| Formula | Space group | Functional | Superconducting temperature by isotropic Eliashberg theory [K] |
|---|---|---|---|
| CaLaSb | I4/mmm | isotropic Eliashberg theory in PBEsol | 0.0 |
| Sc2TaMoC4 | R-3m | isotropic Eliashberg theory in PBEsol | 11.2 |
| Ra5Ba | Cmmm | isotropic Eliashberg theory in PBEsol | 0.0 |
| ThIrAl | P-62m | isotropic Eliashberg theory in r2SCAN | 0.2 |